Task: estimate the r2SCAN+rVV10 result for α-SrBr$_2$.
Answer: electron band mass 0.55 m0